Crystal & System & Theory & Minimum Ti-O distance from the solute [Å] & net atomic charge of the Ti solute (Bader) [e] & V_Voronoi of the Ti solute [Å³] \\
\hline
(011) twin boundary in monoclinic HfO₂ with Ti substituted on a Hf site & most stable site, charge 0, one solute atom per 1.13 nm² & r²SCAN & 1.82 & 2.29 & 8.9 \\